[r2SCAN+SOC] CsRb2Na3As2 (R-3m) (remark: doubtful: the cell and its end members may not have kept one structure): energy of mixing from Cs3Na3As2 and Rb3Na3As2 in the R-3m structure = -11.67 meV/atom
[OFR2] Cs2RbNa3As2 (R-3m) (remark: doubtful: the cell and its end members may not have kept one structure): energy of mixing from Cs3Na3As2 and Rb3Na3As2 in the R-3m structure = 15.94 meV/atom